DFT results

compound, symmetry, system, theory, remark, result
Fe2Co3, "R-3m, No. 166", "(10-11) surface, d_slab = 8.5 Å", DFT-LDA, not the ground state, average DOS within approximately ±0.2 eV of the Fermi level 1.236 states/eV per atom; spin polarization near the Fermi level -44.47 %; max. atomic spin moment ms 2.890 μB
TiTaNb2C3, "R3m, No. 160", "(11-20) surface, d_slab = 7.8 Å", rMS-RPBEl, -, average DOS within approximately ±0.2 eV of the Fermi level 0.575 states/eV per atom
LaCoGe2, "Cmcm, No. 63", "(001) surface, d_slab = 12.6 Å", GGA-PBEsol, -, average DOS within approximately ±0.2 eV of the Fermi level 0.800 states/eV per atom
CaPdAs2, Cmcm, "(001) surface, 9.3 Å film", HSE06 hybrid DFT, -, average DOS within approximately ±0.2 eV of the Fermi level 0.429 states/eV per atom
SrLaCu2As2, "P-3m1, No. 164", -, r2SCAN meta-GGA, -, average DOS within approximately ±0.2 eV of the Fermi level 0.328 states/eV per atom
CrAl, "Imma, No. 74", -, DFT-LDA, -, average DOS within approximately ±0.2 eV of the Fermi level 0.819 states/eV per atom; Fermi velocity averaged over the Fermi surface 2.877 10⁵ m/s
Nb3Mo2Ru, -, "(010) thin film, t_film ≈ 14 Å, surface ∥ parent {110}_cubic, outermost Ru → Co", r2SCAN meta-GGA, -, average DOS within approximately ±0.2 eV of the Fermi level 0.688 states/eV per atom; spin polarization near the Fermi level -2.56 %
Ca4AlSn3, "I4/mcm, No. 140", "(101) surface, d_slab = 5.3 Å", r2SCAN meta-GGA, -, average DOS within approximately ±0.2 eV of the Fermi level 0.628 states/eV per atom